Computed values

Fe6PtPdNi2 (P4mm), (001) in-plane biaxial strain of -3%; DFT-HSE06; computed bandgap 0.00 eV
Nb2WVS8 (Pmm2); r2SCAN+D3(BJ); ΔHf -1.16 eV/atom
TlAlW2O8 (P-3m1); DFT-PBEsol; lowest optical-branch frequency at the BZ center (negative for an imaginary mode) 30.68 cm⁻¹; one-third of the trace of the high-frequency dielectric tensor 3.305; threshold energy for strong absorption (10 per micrometer) 4.711 eV; 589 nm reflectivity 12.47 %; optical constant n at 589 nm 2.092; extinction coefficient k at 589 nm 0.000
LaW2Si2C (P4/mmm); DFT-r2SCAN; length of lattice vector a 4.231 Å; lattice constant c 5.490 Å; volumetric mass density 9.710 g cm⁻³; mean NN distance 2.334 Å
Cu4In3Bi (Pmm2); DFT-PBEsol; density of states within about 0.4 eV of the Fermi energy 0.373 states/eV per atom
C16H4Cl4N4 (P-1); rVV10 (remark: doubtful); conduction-band effective mass 4.08 m_e
Pb4Sn4SeTe7 (R3m), at 3 GPa; MACE-MPA-0 (machine-learned potential); volume per atom 31.2 Å³ per atom
ordered Cd0.125Hg0.875Te (R3m); Stillinger-Weber (force field); volume per atom 33.7 Å³ per atom
C2N2 (Pbca), (001) in-plane biaxial strain of -2%; evGW@r2SCAN; computed direct band gap 9.887 eV
Sr2Ir (Fm-3m); r2SCAN+D3(BJ)-ATM; density of states within about 0.2 eV of the Fermi energy 0.879 states/eV per atom; average electron speed at the Fermi level 3.579 10⁵ m/s
NbRh7 (Fm-3m); TM; density of states within about 0.2 eV of the Fermi energy 1.037 states/eV per atom
In4BPSb4 (R3m); DFT-r2SCAN; density of states within about 0.2 eV of the Fermi energy 0.116 states/eV per atom
TaGeAs (P4/nmm); PET-OMat-S (machine-learned potential); volume per atom 17.3 Å³ per atom
beta-BeO, (001) in-plane biaxial strain of -1%; DFT-PBEsol; E_strain 2.004 meV/atom; average in-plane stress (tensile positive) -4.117 GPa
ordered Ga1.5Al0.5NAs (Pm); DFT-r2SCAN; ΔHf -0.42 eV/atom
PbHgSeTe (P4mm); DFT-r2SCAN; computed bandgap 0.00 eV